{"formula": "ZrZnAl₂", "sg": "P4/mmm, tetragonal", "xc": "HISS", "density of states within about 0.2 eV of the Fermi level [states/eV per atom]": 0.195}
{"formula": "Y₃RhIn₂Al₃", "sg": "P6̄2m, hexagonal", "xc": "DFT (LDA)", "remark": "doubtful", "density of states within about 0.2 eV of the Fermi level [states/eV per atom]": 0.417}